Calculated properties

Q: What does r²SCAN give for Zr3Cu4Ge4 (121) [No. 71]?
A: The work function Φ is 4.3 eV.

Task: estimate the r²SCAN result for LiLu2Pd (111) [No. 225].
Answer: work function Φ 2.6 eV

Task: estimate the r²SCAN result for the (101) facet of copper disulfide (CuS2) [No. 58].
Answer: work function Φ 5.3 eV

Task: estimate the PBE result for Rh2BeH2 (103) [No. 139].
Answer: work function Φ 5.1 eV